Simulation summary

When a (100)-oriented surface of GaAl2P2N [Imm2, orthorhombic] (slab thickness = 5.4 Å) is calculated with AM05 (remark: doubtful: it includes the strain energy of another functional's geometry), the surface energy is 1.1 J/m2.
When a (100)-oriented surface of TiNbO4 [I-4m2, tetragonal] (slab thickness = 7.8 Å) is calculated with revPBE (remark: doubtful: it includes the strain energy of another functional's geometry), the surface energy is 0.5 J/m2.
When the (111) surface of Ru [Fm-3m] (4.4 Å film) is calculated with DFT (PBE), the surface energy is 2.2 J/m2.
When the (100) surface of Si2CGe [Pmn21] (6.9 Å film) is calculated with DFT-LDA (remark: doubtful: it includes the strain energy of another functional's geometry), the surface energy is 1.3 J/m2.
We ran DFT-LDA on a (001)-oriented surface of tetragonal MoSi2 (slab thickness = 7.9 Å) (remark: doubtful: it includes the strain energy of another functional's geometry) and found that its surface energy is 2.6 J/m2.
We ran DFT (PBE) on a (001)-oriented surface of Au4Ag [C2/m, monoclinic] (slab thickness = 18.4 Å) (remark: doubtful: it includes the strain energy of another functional's geometry) and found that its surface energy is 0.8 J/m2.
We ran MACE-MPA-0 (machine-learned potential) on the (10-10) surface of h-ZrRuP [P-62m] (16.7 Å film) and found that its surface energy is 2.0 J/m2.
When the (100) surface of CuMnAs [P4/nmm] (5.3 Å film) is calculated with DFT (PBEsol) (remark: not the ground state), the surface energy is 1.2 J/m2.
We ran DFT (PBE) on a (110)-oriented surface of Ti2CrN3 [I4/mmm, tetragonal] (slab thickness = 8.4 Å) and found that its surface energy is 1.1 J/m2.
We ran PET-OMat-S (machine-learned potential) on a (11-20)-oriented surface of MnNiSeTe [P3m1, trigonal] (slab thickness = 5.8 Å) and found that its surface energy is 0.2 J/m2.
We ran PET-MAD-S 1.6 (machine-learned potential) on a (10-10)-oriented surface of Mg2Sn [P-62m, hexagonal] (slab thickness = 19.4 Å) and found that its surface energy is 0.6 J/m2.
When a (001)-oriented surface of anatase-type ZrO2 [I41/amd, tetragonal] (slab thickness = 5.4 Å) is calculated with MACE-MPA-0 (machine-learned potential), the surface energy is 1.1 J/m2. In the lab, ZrO2 (monoclinic, P21/c) shows a mean surface energy of 1.9 J/m² (surface enthalpy, derived from experimental data).
We ran MACE-MPA-0 (machine-learned potential) on the (100) surface of BaSrTiHfO6 [I-4] (8.5 Å film) and found that its surface energy is 1.1 J/m2.
When a (110)-oriented surface of Fe3Co2Al [P4/mmm, tetragonal] (slab thickness = 3.9 Å) is calculated with DFT (PBE) (remark: doubtful: it includes the strain energy of another functional's geometry), the surface energy is 2.0 J/m2.
When a (110)-oriented surface of ferroelectric NaNO2 (slab thickness = 14.8 Å) is calculated with PET-MAD-S 1.6 (machine-learned potential), the surface energy is 0.2 J/m2.
When the (110) surface of CoPt2Ni [Pmmm] (8.7 Å film) is calculated with PET-OMat-S (machine-learned potential), the surface energy is 1.7 J/m2.
We ran PET-OMat-S (machine-learned potential) on a (010)-oriented surface of BeZnSTe [Cm, monoclinic] (slab thickness = 5.8 Å) and found that its surface energy is 0.3 J/m2.
When a (100)-oriented surface of MnP-type WP [Pnma, orthorhombic] (slab thickness = 8.5 Å) is calculated with vdW-DF-C09 (remark: doubtful: it includes the strain energy of another functional's geometry), the surface energy is 2.8 J/m2.
We ran DFT (r2SCAN) on a (110)-oriented surface of full-Heusler MnRh2Ge (slab thickness = 6.4 Å) (remark: doubtful: it includes the strain energy of another functional's geometry) and found that its surface energy is 1.6 J/m2.
We ran DFT (PBEsol) on the (001) surface of rock-salt HfN [Fm-3m] (9.0 Å film) and found that its surface energy is 1.8 J/m2.
We ran DFT (PBE) on a (11-20)-oriented surface of Ga4P2AsSb [R3m, rhombohedral] (slab thickness = 6.1 Å) and found that its surface energy is 0.6 J/m2.
We ran optB88-vdW on a (11-20)-oriented surface of IrNi3 [R-3m, rhombohedral] (slab thickness = 7.8 Å) (remark: doubtful: it includes the strain energy of another functional's geometry) and found that its surface energy is 2.7 J/m2.
We ran WC on a (100)-oriented surface of PtNiGe2 [Pmn21, orthorhombic] (slab thickness = 3.6 Å) (remark: doubtful: it includes the strain energy of another functional's geometry) and found that its surface energy is 1.1 J/m2.
We ran DFT-LDA on the (11-20) surface of KTiPBr [R3m] (3.8 Å film) (remark: doubtful: it includes the strain energy of another functional's geometry) and found that its surface energy is 0.5 J/m2.